{"formula": "Cs8AuTl3In8", "sg": "R-3c, No. 167", "xc": "r²SCAN+rVV10", "shear modulus [GPa]": 8, "Young's modulus [GPa]": 19}